crystal	method	remark	C-H bond length in the transition state (breaking bond) [Å]	magnitude of the imaginary frequency at the transition state in the rigid-slab approximation [1/cm]	net adsorbate charge at the transition state from Bader analysis [e]	zero-point vibrational energy correction to the forward reaction barrier [eV]
formation of cyclo[C(CCO)CCHCHCH]* and H* from cyclo[C(CCHO)CCHCHCH]* on the Rh(211) facet	rev-vdW-DF2	-	1.68	739	-0.91	-0.17
formation of cyclo[C(CH2CH3)CH2CH2CH2CH]* and H* from cyclo[C(CH2CH3)CH2CH2CH2CH2]* on the Ru(0001) facet	rev-vdW-DF2	the saddle is mainly another motion than the bond's breaking	1.16	103	-0.12	-0.02